First-principles data

| crystal | symmetry | theory | result |
|---|---|---|---|
| KTh2Te6 | Amm2 | PBEsol | rise of pressure for each kelvin at fixed volume and 300 K by PBEsol 1.42 MPa/K; adiabatic warming under pressure at 300 K by PBEsol 13.7 K/GPa |
| tetragonal Ti₂ReB₂ | P4/mbm | PBEsol | rise of pressure for each kelvin at fixed volume and 300 K by PBEsol 4.24 MPa/K |
| rock-salt ScAs | Fm-3m | PBEsol | rise of pressure for each kelvin at fixed volume and 300 K by PBEsol 2.83 MPa/K |
| orthorhombic ZnPd₂AuO₆ | Cmmm | PBEsol | rise of pressure for each kelvin at fixed volume and 300 K by PBEsol 3.97 MPa/K; absolute value of the mean linear thermal expansion at 300 K by PBEsol 7.1 10⁻⁶/K |
| rhombohedral Al₂BC | R-3m | PBEsol | rise of pressure for each kelvin at fixed volume and 300 K by PBEsol 5.94 MPa/K |
| tetragonal NaTlBi₂ | P4/mmm | PBEsol | rise of pressure for each kelvin at fixed volume and 300 K by PBEsol 3.43 MPa/K; adiabatic warming under pressure at 300 K by PBEsol 18.6 K/GPa |
| hexagonal DyNbN₂ | P6₃/mmc | PBEsol | rise of pressure for each kelvin at fixed volume and 300 K by PBEsol 3.96 MPa/K; absolute value of the mean linear thermal expansion at 300 K by PBEsol 5.3 10⁻⁶/K |
| trigonal Y₃ZrC₂H₄ | P-3m1 | PBEsol | rise of pressure for each kelvin at fixed volume and 300 K by PBEsol 3.36 MPa/K; absolute value of the mean linear thermal expansion at 300 K by PBEsol 10.2 10⁻⁶/K |
| orthorhombic Zn₅Al | Cmmm | PBEsol | rise of pressure for each kelvin at fixed volume and 300 K by PBEsol 6.92 MPa/K; product of the bulk modulus and the squared mean linear expansion at 300 K by PBEsol 58.5 J/(m³ K²) |
| tetragonal LaRu₂Si₂ | I4/mmm | PBEsol | rise of pressure for each kelvin at fixed volume and 300 K by PBEsol 2.68 MPa/K; absolute value of the mean linear thermal expansion at 300 K by PBEsol 6.9 10⁻⁶/K |
| tetragonal NbW₃ | P4/mmm | PBEsol | rise of pressure for each kelvin at fixed volume and 300 K by PBEsol 3.89 MPa/K; absolute value of the mean linear thermal expansion at 300 K by PBEsol 4.6 10⁻⁶/K |
| AlGe3Si6 | I-4m2 | PBEsol | rise of pressure for each kelvin at fixed volume and 300 K by PBEsol 0.59 MPa/K |
| Rh2Te3 | R-3 | PBEsol | rise of pressure for each kelvin at fixed volume and 300 K by PBEsol 1.52 MPa/K; absolute value of the mean linear thermal expansion at 300 K by PBEsol 6.5 10⁻⁶/K |
| CaPd2As2 | I4/mmm | PBEsol | rise of pressure for each kelvin at fixed volume and 300 K by PBEsol 4.81 MPa/K |
| trigonal Re₂H | P-3m1 | PBEsol | rise of pressure for each kelvin at fixed volume and 300 K by PBEsol 6.11 MPa/K; absolute value of the mean linear thermal expansion at 300 K by PBEsol 5.6 10⁻⁶/K |
| tetragonal SmTcPO | P4/nmm | PBEsol | rise of pressure for each kelvin at fixed volume and 300 K by PBEsol 2.48 MPa/K; absolute value of the mean linear thermal expansion at 300 K by PBEsol 7.5 10⁻⁶/K |
| L21 AgAuZn₂ | - | PBEsol | rise of pressure for each kelvin at fixed volume and 300 K by PBEsol 8.02 MPa/K; product of the bulk modulus and the squared mean linear expansion at 300 K by PBEsol 52.3 J/(m³ K²) |
| tetragonal K₂LaClF₄ | P4/mmm | PBEsol | rise of pressure for each kelvin at fixed volume and 300 K by PBEsol 3.18 MPa/K; adiabatic warming under pressure at 300 K by PBEsol 14.6 K/GPa |
| orthorhombic NbWB₂ | Amm2 | PBEsol | rise of pressure for each kelvin at fixed volume and 300 K by PBEsol 4.87 MPa/K; absolute value of the mean linear thermal expansion at 300 K by PBEsol 5.2 10⁻⁶/K |
| tetragonal PrB₂C₂ | I4/mcm | PBEsol | rise of pressure for each kelvin at fixed volume and 300 K by PBEsol 2.59 MPa/K; absolute value of the mean linear thermal expansion at 300 K by PBEsol 5.6 10⁻⁶/K |
| rhombohedral Ti₂CH | R-3m | PBEsol | rise of pressure for each kelvin at fixed volume and 300 K by PBEsol 2.52 MPa/K |
| cubic Ni₃InN | Pm-3m | PBEsol | rise of pressure for each kelvin at fixed volume and 300 K by PBEsol 7.08 MPa/K |
| monoclinic TcSiP | Cm | PBEsol | rise of pressure for each kelvin at fixed volume and 300 K by PBEsol 3.64 MPa/K |
| zinc-blende ZnSe | F-43m | PBEsol | rise of pressure for each kelvin at fixed volume and 300 K by PBEsol 1.43 MPa/K; absolute value of the change of pressure for each kelvin at fixed volume and 300 K by PBEsol 1.43 MPa/K |